Calculated properties

Sn₂GeCSi₄O₁₆ (C2) by revTPSS (remark: doubtful: it includes the strain energy of another functional's geometry) => enthalpy of mixing ΔH_mix from the C2 end members SnGeSi₂O₈ and SnCSi₂O₈ 0.032 meV per atom